Calculated properties

crystal	space group	case	method	mean nearest-neighbour (NN) spacing [Å]	minimum first-shell coordination distance d_min of C [Å]	maximum distance from C to its first-shell neighbors [Å]
trigonal C1 N2 Ti1 Zr2	No. 156	+2.4% [0001]/[1-100] shear strain	DFT (r2SCAN)	2.225	2.177	2.295